Calculated properties

Within r2SCAN+rVV10, two-layer GaS in parallel orientation (lower layer AbbA, upper layer BccB) (under 8 GPa of vertical compressive stress, atomic planes lettered upward, capitals mark anions) (remark: not checked against measurements) is found to have an interlayer spacing between the facing atomic planes of 2.570 Å, an electrostatic potential step (vacuum above minus below) of -37.2 mV, an interlayer shear mode of rigid layers of 36.5 cm-1, an interlayer breathing mode of rigid layers of 67.0 cm-1, a mean electrostatic potential at the upper layer's atoms minus the lower's of -36.2 mV and an electron transfer from the lower layer to the upper of 2.23 ×10¹² cm⁻². Within rev-vdW-DF2, bilayer In₂S₃ in the α-In₂Se₃ structure with oppositely polarized layers (octahedral sides inward, AbBcA BaCcB stacking) (under 1 GPa of vertical compressive stress, atomic planes lettered upward, capitals mark anions) (remark: not checked against measurements; a layer's own planes slip at some shifts, so it may keep its form only by symmetry) is found to have an interlayer spacing between the facing atomic planes of 2.741 Å, an electrostatic potential step (vacuum above minus below) of 15.6 mV, an interlayer shear mode of rigid layers of 18.8 cm-1, an interlayer breathing mode of rigid layers of 31.8 cm-1 and a mean electrostatic potential at the upper layer's atoms minus the lower's of 15.3 mV. Within r2SCAN+rVV10, a bilayer of HfSSe (S-Hf-Se from the bottom) on HfSSe (Se-Hf-S from the bottom) in AcB CaB stacking (site order: bottom to top, uppercase = anion) (remark: not checked against measurements) is found to have an interlayer spacing between the facing atomic planes of 3.099 Å, an electrostatic potential step (vacuum above minus below) of -13.7 mV, an interlayer shear mode of rigid layers of 12.1 cm-1, an interlayer breathing mode of rigid layers of 27.8 cm-1, a mean electrostatic potential at the upper layer's atoms minus the lower's of -8.3 mV and an electron transfer from the lower layer to the upper of 0.35 ×10¹² cm⁻². Within r2SCAN+rVV10, a PtSe₂-supported PtSSe layer (S-Pt-Se upward) in AbC AcB registry (site order bottom to top, uppercase = anion, coherently strained layers) (remark: not checked against measurements) is found to have an interlayer spacing between the facing atomic planes of 2.917 Å, an electrostatic potential step (vacuum above minus below) of 606.9 mV, an interlayer shear mode of rigid layers of 16.7 cm-1, an interlayer breathing mode of rigid layers of 26.7 cm-1 and an electron transfer from the lower layer to the upper of 3.57 ×10¹² cm⁻².